With PET-OMat-S (machine-learned potential), we obtain for Mn2C (I4/mcm) a highest zone-center phonon frequency of the computed cell of 505.6 cm⁻¹.